Simulation summary

- AlIrTh in P-62m, Al and Ir on each other's sites, charge: 0: r2SCAN antisite pair formation energy (nearby sites) 2.41 eV